Calculated properties

LaAgZnAl$_{2}$ (I$\bar{4}$m2, tetragonal) | HSE06 | formation enthalpy -0.4 eV per atom
CrAl (Cmcm, orthorhombic) | PET-OMat-S (machine-learned potential) | mean atomic volume 14 Å^3/atom